According to PET-MAD-S 1.6 (machine-learned potential), InGa2Sb2As (space group Cm, no. 8) has a G_Hill of 28.63 GPa, a Hill Young's modulus E_H of 72.08 GPa, a Poisson's ratio (Hill) of 0.259, a calculated Vickers hardness (empirical relation) of 4.323 GPa, a longitudinal sound velocity v_l (polycrystalline) of 3.983 km/s and a shear sound speed (polycrystalline) of 2.273 km/s.